| Crystal | System | Theory | Remark | Result |
|---|---|---|---|---|
| the reaction Ru(C2H5)Cp(CO)2* + O* → Ru(C2H5)(CO)2* + cyclo[CH(O)CHCHCHCH]* on Ru(10-15) precovered with 5.9 O per nm² | 1.69 nm² cell | r2SCAN+rVV10//rev-vdW-DF2 | the same calculation in rev-vdW-DF2 missed its lab check on clean surfaces' barriers; the layer rearranges into a higher form than its reference, and a lower one may exist; the barrier may be far too high, as the path may not begin at the reactant's lowest pose; the search may have missed a lower arrangement of the layer; a lower path, on which other bonds change too, may exist; the barrier may be too low, as DFT didn't follow the whole path; a lower path may have been missed; DFT didn't follow the whole path | ETS − EIS, with the reactants adsorbed separately as the initial state 2.69 eV |
| reaction HCOOH* + F* → HCOO* + HF* on Ir(211) precovered with 12.8 F per nm² | 1.09 nm² cell | r2SCAN+rVV10//rev-vdW-DF2 | the same calculation in rev-vdW-DF2 missed its lab check on clean surfaces' barriers; the layer rearranges into a higher form than its reference, and a lower one may exist | ETS − EIS, with the reactants adsorbed separately as the initial state 0.33 eV |
| the reaction Co(iPr-amd)* + H* → Co* + HiPr-amd* on Co/Si-terminated CoSi2(110) | HiPr-amd: N,N'-diisopropylacetamidine, iPr-amd: N,N'-diisopropylacetamidinate | RPBE//rev-vdW-DF2 | - | ETS − EIS, with the reactants adsorbed separately as the initial state 1.01 eV |
| reaction HfCpCl3* + SiI3* → HfCpCl2* + SiClI3* on Si-terminated HfSi(210) (axes b < c < a) | - | optB88-vdW//rev-vdW-DF2 | the same calculation in rev-vdW-DF2 missed its lab check; an adsorbate has partly split; the barrier may be too low, as DFT didn't follow the whole path | ETS − EIS, with the reactants adsorbed separately as the initial state 1.80 eV |
| reaction MoH2Cp2* + H* → MoH2(Cp)* + CpH* on Mo(110) | - | rev-vdW-DF2 | this method missed its lab check; an adsorbate's ring lies on the surface, and has nearly left its metal; the saddle is only one stage's, and another may be higher; the barrier may be far too high, as the path may not begin at the reactant's lowest pose; DFT didn't follow the whole path | ETS − EIS, with the reactants adsorbed separately as the initial state 1.10 eV |
| reaction Zr(CH3)Cp2Cl* + H* → ZrCp2Cl* + CH4* on Al-terminated D023-ZrAl3(110) | - | rev-vdW-DF2 | this method missed its lab check; a lower minimum lies just before the saddle | ETS − EIS, with the reactants adsorbed separately as the initial state 0.64 eV |
| reaction Ru(Me-amd)2(CO)2* + H* → Ru(Me-amd)(CO)2* + HMe-amd* on Al/Ru-terminated RuAl(110) | HMe-amd: N,N'-dimethylacetamidine, Me-amd: N,N'-dimethylacetamidinate | r2SCAN+rVV10//rev-vdW-DF2 | the same calculation in rev-vdW-DF2 missed its lab check; only an estimate, as no saddle converged; the slab's lower magnetic state isn't used | ETS − EIS, with the reactants adsorbed separately as the initial state 1.28 eV |
| the reaction RhF6* + B* → RhF5* + BF* on Rh(111) precovered with 23.8 B per nm² | 1.01 nm² cell | optB88-vdW//rev-vdW-DF2 | the same calculation in rev-vdW-DF2 missed its lab check on clean surfaces' barriers; the surface itself rearranges; the layer rearranges into a lower form than its reference; an adsorbed state may be short-lived; the layer has a lower arrangement that the search missed; the barrier may be too high, as the path starts above the reactants' lowest state; only an estimate, as no saddle converged; further bonds break past the saddle | ETS − EIS, with the reactants adsorbed separately as the initial state 1.88 eV |
| MoO2Br2* + Si* → MoO2Br* + SiBr* on Mo3Si(110) (Si termination, precovered with 8.9 Si per nm²) | 1.35 nm² cell | RPBE//rev-vdW-DF2 | the surface itself rearranges; only an estimate, as no saddle converged | ETS − EIS, with the reactants adsorbed separately as the initial state 0.09 eV; difference in gas-referenced transition-state energy between the covered and clean surfaces (covered − clean) 0.01 eV |
| c-[C(O)CH2CH2CHCHCH2CH2CH]* + O* → c-[C(O)CH2CH2CCHCH2CH2CH]* + OH* on Pt(111) | - | rev-vdW-DF2 | this method missed its lab check | ETS − EIS, with the reactants adsorbed separately as the initial state 1.10 eV |
| reaction NH3* + I* → NH2* + HI* on Al/Cu-terminated θ-CuAl2(101) | - | RPBE//rev-vdW-DF2 | only an estimate, as no saddle converged | ETS − EIS, with the reactants adsorbed separately as the initial state 1.63 eV |
| the reaction Hf(NH2)I3* + H* → Hf(NH2)I2* + HI* on Hf/N-terminated HfN(100) | - | RPBE//rev-vdW-DF2 | freeing the products takes more than this barrier; a reactant or product has no intact minimum | ETS − EIS, with the reactants adsorbed separately as the initial state 2.76 eV |